DFT results

Crystal  Space group  System  Method  Remark  Result
elementary step NH₂* → NH* + H* on NH-precovered Mo(110) (7.1 NH/nm²)  -  1.12 nm² cell  RPBE//rev-vdW-DF2  the layer rearranges into a higher form than its reference, and a lower one may exist; the layer has a lower arrangement that the search missed; the barrier may be too high, as the path starts above the reactants' lowest state; the layer rearranges into a lower form than its reference; the search may have missed a lower arrangement of the layer  reverse activation barrier from the separately adsorbed products 1.10 eV
Be-Sn codoped zincblende GaN with 16.7% and 16.7% of the cations replaced, respectively  -  stress-free, one quasi-random Ga32Be8Sn8N48 cell  r2SCAN meta-GGA  not checked against measurements  lattice constant a 4.491 Å
interstitial H at the interfaces of Si₃N₄ on both polar surfaces of Al₀.₂₅Ga₀.₇₅N  -  3.6 Å into the Al0.25Ga0.75N from interface 1, the metal face, (0001), of Al0.25Ga0.75N against Si3N4, bonded to 1 N at charge +1, bonded to 1 Al + 2 Ga at charge -1  HISS  one site in one model; a metastable level in HSE06; the H stays a proton, with its electrons on the stack's own atoms; the same calculation in HSE06 missed its lab check  transition level above valence band of Al0.25Ga0.75N (+1/0) 3.93 eV
CdS  F-43m  twin lamella three spacings thick on (111), both faces together  LDA on r2SCAN geometries  -  step in an electron's potential energy across the fault (going towards the cation face) 0.059 eV
gaseous chlorodimethylgallium (GaMe2Cl)  -  C atom (bonded to 3 H and Ga; one of 2 alike), isolated molecule  PBEsol ΔSCF on r2SCAN+rVV10 geometries  its lab check passed, but lacked some of these elements  core-level C 1s binding energy (from the vacuum level, calibrated to one measured line) 290.31 eV; core-level C 1s binding-energy shift (relative to C bonded to 4 H in gaseous CH4) -0.53 eV
Ge–Si bond oxidation in GeH(GeH₃)(SiH₃)-SiH₃ (SiGe model cluster) by aqueous HO₂⁻  -  3 further explicit waters, etchant at 1 mol/L, multistep oxidation  PBE0-D3(BJ)/SMD//B3LYP-D4  this method missed its lab check; ωB97M-V's barriers for Ge and SiGe are far above those from measured etch rates  Gibbs energy barrier at 25 °C (largest rise from the reactants or any minimum reached first) 46.8 kJ/mol; log10 of the Eyring rate per bond in s⁻¹ (25 °C, 1 mol/L of etchant) 4.6
bare Ir(111)  -  O atom (in CO; bonded to C; one of 2 alike) of reacted CoCp(CO)2 (split into C5H5Co (on Ir) and 2 × CO (on Ir)), coverage 0.98 per nm²  RPBE ΔSCF on r2SCAN+rVV10 geometries  not checked against measurements; other products may be lower  core-level O 1s binding-energy shift (relative to O bonded to C in gaseous CoCp(CO)2, after adding the adsorbate-free surface's work function) -1.34 eV
amorphous In-Ga oxide (In:Ga = 3:1)  -  In atom (bonded to 6 O at 2.10 to 2.41 Å) (the lower in coupling of 2 such), defect-free, quenched sample 4  LAK on r2SCAN geometries  such values missed their lab check, which had only other elements; a learned potential made the glass  quadrupole coupling C_Q of ¹¹⁵In -135 MHz
(2×1)-reconstructed Si(100) surface with one Si–OH and one Si–H per dimer, all Si–OH on the same side of the row  -  F atom (bonded to B; one of 3 alike) of intact adsorbed BF3, coverage 0.85 per nm²  r2SCAN ΔSCF on r2SCAN+rVV10 geometries  its lab check passed, but had no case like this  core-level F 1s binding energy (from the vacuum level of the adsorbate-free surface, calibrated to one measured line) 690.47 eV
monoclinic ZrO₂  -  C(O)-Si(Zr) pair, charge +4, at a 3-fold site of O, C1 symmetry, local vibrational mode: the 2nd highest of 3, mainly a stretch of O-C  HSE06 at r2SCAN's lattice  its lab check passed, but had no case like this  harmonic wavenumber 1409 cm-1
indium zinc oxide (amorphous, 1 In per 1 Zn)  -  O atom (neighbours Zn at 1.93 Å (which has 4 O), In at 2.08 Å (5 O), Zn at 2.12 Å (4 O), In at 2.24 Å (6 O); 2.93 Å from the defect) at an O vacancy (charge +2; the missing O was bonded to 1 In and 3 Zn; nearest metals Zn at 2.3 Å, Zn at 2.3 Å, Zn at 2.5 Å, In at 2.5 Å and Zn at 3.0 Å)  HSE06 on r2SCAN geometries  such values missed their lab check; a learned potential made the glass  quadrupole coupling C_Q of ¹⁷O -3.44 MHz; field-gradient asymmetry η 0.47
NF₃ on fluorinated wurtzite ZnO(101̄0), surface F density 11.9 × 10¹⁴ cm⁻²  -  coverage 0.75 per nm², intact  r2SCAN+rVV10  the surface is metastable, as it has a lower form; at best metastable, as a reacted form is lower in r2SCAN+rVV10  shortest nonbonded distance from adsorbate N to surface Zn 2.70 Å; largest change in F-N bond length on adsorption -0.021 Å